Computed values

We ran LDA on wz-AlN with a cation-site Y concentration of 4.17% (stress-free, one quasi-random Al46Y2N48 cell) (remark: not checked against measurements) and found that its a lattice parameter is 3.117 Å and its unit-cell edge c is 4.971 Å.
When neodymium-doped TiO2 anatase (2 Nd in place of titanium and 1 vacant oxygen site in 12 formula units) (lowest arrangement found, stress-free, space group P1, the ideal anatase cell's axes a ≤ b) is calculated with LDA (remark: not checked against measurements; the anatase cell is partly reconstructed), the unit cell parameter a is 3.494 Å, the length of lattice vector b is 3.603 Å, the cell parameter along the c axis is 11.112 Å, the formula-unit volume is 34.65 Å3 and the maximum deviation from 90° of the angles between lattice vectors is 5.3 degrees.